As4 Ga2 Si1 Zn1 in No. 121; r2SCAN meta-GGA; shear modulus μ 48 GPa; E 119 GPa
Ta2Te in P4/nmm; DFT-LDA; shear modulus μ 30 GPa; E 80 GPa